Crystal, Space group, Theory, Density [g/cm³], Energy above competing phases [meV/atom], Cohesive energy [eV/atom], States at Fermi level [per eV per atom]
Ti4Nb5O9, Pmmm, DFT (r2SCAN), 6.20, 47, 6.70, 0.27